DFT results

Within r2SCAN, Ba2La2Ag2SeS5 (space group Cm) is found to have a mean distance from the Ba site to its first shell of neighbours of 3.234 Å.